Computed values

Crystal; Symmetry; Theory; Remark; Calculated band gap [eV]
Am₂CrSbO₇; Imma, #74; HSE06; -; 2.38
Y5AgSe8; F-43m; HSE06; -; 2.53
FeFrCl₃; C2/c, #15; HSE06; -; 3.60
Ac₂TbRb₃Se₆; C2/m, #12; HSE06; 4f levels left out; 3.11
Ba2Zr2O5; Imma; HSE06; -; 0.00
trichlorobiphenyl (C₁₂H₇Cl₃); P-1, #2; HSE06; -; 3.92
BePaBaAs₃; P2₁/m, #11; r2SCAN+rVV10; -; 0.80
NH₄Be(NH₃)F₃·NH₃; P2₁2₁2₁, #19; HSE06; -; 6.96
Zn₄As₂P; Fd-3m, #227; r2SCAN; -; 0.00
Ir₂BaO₆; P-31m, #162; HSE06; -; 1.38
Am₃Rb₂O₆; C2/m, #12; HSE06; -; 0.11
CdCaK₂P₂; Ibam, #72; HSE06; -; 1.82
Cs3NbCl7; P4/mbm; HSE06; -; 1.56
Cs₃Te₂S; P-62m, #189; r2SCAN+rVV10; -; 0.86
ordered Cs₀.₃₇₅Rb₀.₆₂₅H; R-3m, #166; HSE06; -; 3.19
NaLiMgSi; F-43m; HSE06; -; 0.41
NH4GaF4; I4/mcm; HSE06; -; 7.85
C₁₈H₂₀N₂NiO₄; P-1, #2; HSE06; -; 3.25
Cu₂Er₂O₅; Pna2₁, #33; HSE06; 4f levels left out; 3.62
Pd₁₃Ni₃; Amm2, #38; HSE06; -; 0.00
CdSiN₂; I-42d, #122; HSE06; -; 3.01
Pt6Cu5Sn; Cmmm; r2SCAN; -; 0.00
PtAgRbBr₆; P312, #149; HSE06; -; 2.09
K₂ClF₆; C2/m, #12; HSE06; -; 1.92